DFT results

Within DFT-LDA, a Ge dopant on an As site (Ge_As) (4-fold site) in CaPdAs₂ (P2₁/m) (on 1 of 16 sublattice sites) is found to have a density of states within about 0.4 eV of the Fermi level of 0.356 states/eV per atom.
Within HSE, a neutral Zn antisite on the Cu site (Zn_Cu) (4-fold site) in Cu₅ZnO₈ (F4̄3m) (28-atom host supercell) is found to have a density of states within about 0.4 eV of the Fermi level of 0.001 states/eV per atom, a net spin moment of the cell of 17 μB and a largest spin moment on one atom of 1.098 μB.
An In dopant on a Sn site (In_Sn) (next to 2 Ge and 2 Sn) in ordered Sn₀.₂₅Ge₀.₇₅ (P1̄) (on 1 of 8 sublattice sites) was studied in BEEF-vdW, where its density of states within about 0.4 eV of the Fermi level equals 0.118 states/eV per atom.
A Zn dopant on a Fe site (Zn_Fe) in V₃Fe (Pm3̄n) (on 1 of 8 sublattice sites) was studied in vdW-DF3-opt1, where its density of states within about 0.4 eV of the Fermi level equals 0.900 states/eV per atom.
The neutral Hf vacancy (V_Hf) (next to 3 S, 2 Se and 1 Te) in Hf₃S₂SeTe₃ (Cm) (27-atom host supercell) was studied in rVV10 (remark: doubtful: the cell, or its vacuum, may be too small for this result), where its density of states within about 0.4 eV of the Fermi level equals 0.108 states/eV per atom.
Within DFT-LDA, CaMg₂InO (P4/mmm) is found to have a density of states within about 0.4 eV of the Fermi level of 0.317 states/eV per atom.
In₃Sn₅ (Pmmm) was studied in GGA-PBEsol, where its density of states within about 0.4 eV of the Fermi level equals 0.507 states/eV per atom.
Ca2Ni4AlSi3 (P-4m2) was studied in MVS, where its density of states within about 0.4 eV of the Fermi level equals 0.622 states/eV per atom.
Within r²SCAN, a neutral Na interstitial in Rb2NaVF6 (Fm-3m) (30-atom cell) is found to have a density of states within about 0.4 eV of the Fermi level of 0.330 states/eV per atom, a spin polarisation near the Fermi level of 100 %, a net spin moment of the cell of 7 μB and a largest spin moment on one atom of 2.259 μB.
Within r2SCAN+rVV10, TaNb₂CrN₂ (P4/nmm) is found to have a density of states within about 0.4 eV of the Fermi level of 0.481 states/eV per atom.
Ni substituting for Rh (site 1 of 2) in Rh3Co7 (P-6m2) (11.1% Ni) was studied in GGA-PBEsol, where its density of states within about 0.4 eV of the Fermi level equals 1.142 states/eV per atom, its spin polarisation near the Fermi level equals -18.71 %, its net spin moment of the cell equals 40.44 μB and its largest spin moment on one atom equals 1.799 μB.
Within r²SCAN, the neutral Rh vacancy (V_Rh) (4-fold site) in Rh₅GaS₈ (I4̄m2) (28-atom host supercell) is found to have a density of states within about 0.4 eV of the Fermi level of 0.396 states/eV per atom.
The neutral Hf vacancy (V_Hf) (site 3 of 3) in Hf₃ZrC₂N₂ (R3m) (32-atom host supercell) was studied in r²SCAN, where its density of states within about 0.4 eV of the Fermi level equals 0.162 states/eV per atom.
Ga₃Se₄ (P4̄3m) was studied in GGA-PBEsol, where its density of states within about 0.4 eV of the Fermi level equals 0.374 states/eV per atom.
Within BLYP, Zn substituting for In (site 1 of 3) in RhIn6 (P4/mmm) (4.17% Zn) is found to have a density of states within about 0.4 eV of the Fermi level of 0.433 states/eV per atom.
Within r2SCAN+D4+SOC, MgLaGa₂Al (I4̄m2) is found to have a density of states within about 0.4 eV of the Fermi level of 0.404 states/eV per atom.
The neutral Zn vacancy (V_Zn) (8-fold site) in Ca₂AgZn₅ (P2₁/m) (32-atom host supercell) was studied in DFT-LDA, where its density of states within about 0.4 eV of the Fermi level equals 0.492 states/eV per atom.
Within HSE, Ta3TiC3Si (Cm) is found to have a density of states within about 0.4 eV of the Fermi level of 0.256 states/eV per atom.
Within SCAN, Fe₃NiN (Pm3̄m) is found to have a density of states within about 0.4 eV of the Fermi level of 0.732 states/eV per atom, a spin polarisation near the Fermi level of -76.82 % and a largest spin moment on one atom of 2.747 μB.
Within GGA-PBEsol, Pt₄Ag₂Se₇S (C2) (widely separated impurity pair) is found to have a density of states within about 0.4 eV of the Fermi level of 0.449 states/eV per atom and an interaction energy of the pair (negative for attraction) of 0.043 eV.
Within r2SCAN+rVV10, the neutral Zr vacancy (V_Zr) (next to 12 Co and 4 Zr) in Zr₃Co₈Zn (Cm) (36-atom host supercell) is found to have a density of states within about 0.4 eV of the Fermi level of 0.873 states/eV per atom, a spin polarisation near the Fermi level of -42.12 %, a net spin moment of the cell of 30.27 μB and a largest spin moment on one atom of 1.748 μB.
Within HSE, Sc6CuTeSe (P-6) is found to have a density of states within about 0.4 eV of the Fermi level of 0.707 states/eV per atom, a shear modulus (Hill average) of 50.49 GPa, a Young's modulus (Hill average) of 124.3 GPa, a highest zone-centre vibration of the computed cell of 247.3 cm⁻¹, a Poisson's ratio (Hill average) of 0.231 and a longitudinal speed of sound in a polycrystal of 5.514 km/s.
Within r²SCAN, a P dopant on a N site (P_N) in Hf₂CN (I4₁/amd) (on 1 of 8 sublattice sites) is found to have a density of states within about 0.4 eV of the Fermi level of 0.214 states/eV per atom.
The neutral Ta vacancy (V_Ta) in tantalum carbide (I4/mmm) (biaxially strained by -1.6% in the (001) plane, cell of 32 atoms) was studied in r2SCAN+rVV10, where its density of states within about 0.4 eV of the Fermi level equals 0.296 states/eV per atom.